Calculated properties

CuAg (R-3m), (11-20)-oriented surface, 8.3 Å thick layer | vdW-DF-cx (remark: doubtful) | electronic density of states near the Fermi level (within about 0.2 eV): 0.306 states/eV per atom
WAgCu, (100) film, about 11 Å thick | PBEsol | electronic density of states near the Fermi level (within about 0.2 eV): 0.620 states/eV per atom